Calculated properties

## RuCoV₂ (P4/mmm, No. 123)
r2SCAN results
magnetic moment per atom: 0.68 μB/atom